formula; symmetry; functional; remark; E_mix (ref. Pt₃Al and Pd₃Al, both Pm3̄m) [meV atom⁻¹]
Pd₂PtAl; P4/mmm; r²SCAN+rVV10; doubtful: it includes the strain energy of another functional's geometry; -5.092